| formula | symmetry | functional | remark | result |
|---|---|---|---|---|
| Pd5B | Cm, no. 8 | r2SCAN | - | mean Bader charge (Pd) -0.07 e; mean Bader charge (B) 0.37 e |
| Rb3ErTm2Te6 | C2/m | HSE06 | 4f levels left out | calculated band gap 1.99 eV |
| TlAuRbSb | Amm2, no. 38 | HSE06 | - | calculated band gap with spin-orbit coupling 0.00 eV |
| ZnCs2SiSe4 | Fddd, no. 70 | HSE06 | - | calculated least direct gap 3.54 eV; calculated band gap with spin-orbit coupling 3.49 eV |
| Ni5GeB2 | I4/mcm, no. 140 | r2SCAN | - | mean Bader basin volume (Ni) 10.1 Å³; mean Bader basin volume (Ge) 12.9 Å³; mean Bader basin volume (B) 7.2 Å³ |
| TiPdNi2O6 | R3, no. 146 | r2SCAN+U | - | volume 10.2 Å³/atom |
| IrRhMnO6 | P-31c, no. 163 | r2SCAN+U | - | log moment slope with log volume 1.59; hydrostatic bulk modulus 101 GPa |
| IrNi6Cr | I4/mmm, no. 139 | r2SCAN | - | states at Fermi level with spin-orbit coupling 1.29 per eV per atom; cohesive energy with spin-orbit coupling 4.67 eV/atom |
| BaSrMgAsP | Cmc21 | HSE06 | - | calculated band gap 1.56 eV |
| SnPdIrMg | F-43m, no. 216 | r2SCAN | - | nearest neighbours (Ir–Sn) 2.76 Å; nearest neighbours (Mg–Ir) 2.76 Å; nearest neighbours (Mg–Pd) 2.76 Å |
| TiInI4 | C2/m, no. 12 | r2SCAN+U+rVV10 | - | electron mass (along b) 1.5 m_e |
| CaBi2S4 | Cmcm | r2SCAN+rVV10 | - | bulk modulus 65 GPa |
| SrMgAu2Al | I-4m2 | r2SCAN | - | resistivity times mean free path along worst axis 21.0 ×10⁻¹⁶ Ω m² |
| AuBa2At | R-3m, no. 166 | r2SCAN+rVV10 | - | sunlight absorbed by an opaque piece 60 %; daylight through a 10 nm film 65 %; width of hyperbolic range 0.22 eV; mean interband ε2 from 800 to 2500 nm 15 |
| TlAlMo2O8 | P-3m1 | r2SCAN | - | electron effective mass 4.60 m_e |
| Cu3BiS4 | Pmn21, no. 31 | r2SCAN | - | mean Bader basin volume (Bi) 25.1 Å³; mean Bader basin volume (Cu) 13.4 Å³; mean Bader basin volume (S) 24.0 Å³ |
| MgMo2O2(PO4)2 | P-1 | r2SCAN+U | - | elastic constant (C11) 172 GPa; elastic constant (C12) 56.8 GPa; elastic constant (C13) 61.5 GPa; elastic constant (C22) 255 GPa; elastic constant (C23) 69.6 GPa; elastic constant (C33) 207 GPa |
| ScCdRbSe3 | P21/m, no. 11 | r2SCAN+rVV10 | - | field gradient Vzz (Rb) -1.61 ×10²¹ V/m²; field gradient's asymmetry (Rb) 0.57; quadrupole coupling size (Rb) 5.20 MHz; highest NQR line (Rb) 2.74 MHz; field gradient Vzz (Cd) -4.97 ×10²¹ V/m²; field gradient's asymmetry (Cd) 0.47 |
| CsBiCdCl6 | P312 | r2SCAN + spin-orbit coupling | - | valence spin splitting 11 meV; conduction spin splitting 240 meV |
| FePdF6 | R-3 | r2SCAN+U | - | bulk over shear modulus 1.18; longitudinal sound speed 4.04 km/s; transverse sound speed 2.55 km/s; mean sound speed 2.80 km/s; Debye temperature 358 K; minimum lattice thermal conductivity 0.94 W/(m K) |
| Sc6Ge2SbTe3 | C2/m | r2SCAN | - | nearest neighbours (Sc–Ge) 2.70 Å; nearest neighbours (Sc–Sb) 2.87 Å; nearest neighbours (Sc–Te) 2.93 Å |
| CePrN2 | R-3m | r2SCAN | - | interband ε2 (3 eV) 5.5; interband ε2 (5 eV) 3.3 |
| In2Sc3Y3 | Pmmm, no. 47 | r2SCAN | - | magnetisation 0.20 T; spin polarisation at Fermi level 69 % |
| La2In3Si2 | C2/m | r2SCAN | - | bulk modulus 63 GPa |